Computed values

[vdW-DF2] atomic H adsorbed on Ru(0001), with a full layer of H in fcc hollows, coverage of 0.99 × 10¹⁴ cm⁻²: shortest interfacial H-Ru bond, adsorbate H to substrate Ru = 1.62 Å